DFT results

1. α-cristobalite SiO2(101) with 4.9 single silanols per nm², reaction O-GaEt2* + H → O-GaEt(CH2CH2)* + H2 (hydrogen abstraction by a radical; following O-H* + GaEt3 → O-GaEt2* + C2H6; the grafted Ga is bonded to one O and one OH of the surface), 1.63 nm² cell: rev-vdW-DF2//r2SCAN+rVV10 (remark: not checked against measurements) E(TS) − E(adsorbed reactants) 0.03 eV, energy of the transition state with respect to the infinitely separated reactants 0.01 eV, E(TS) − E(adsorbed products) 0.46 eV, overall Ea (max. rise from any state to a later state, incl. desorption) 0.03 eV